DFT results

When Hf on the Ga site in zinc-blende gallium(III) arsenide [No. 216] (neutral charge state with 1 unpaired electron) is calculated with r²SCAN + T-matrix and Boltzmann transport (remark: this method missed its lab check; leaves out scattering by the defect's spin or reorientation; the force constants are rough; sensitive to a small gap between the defect's levels), the threshold defect concentration (lowering the lattice thermal conductivity at 300 K by 10%) is 5e+18 cm⁻³ and the threshold defect concentration (lowering the lattice thermal conductivity at 300 K by 50%) is 1e+20 cm⁻³.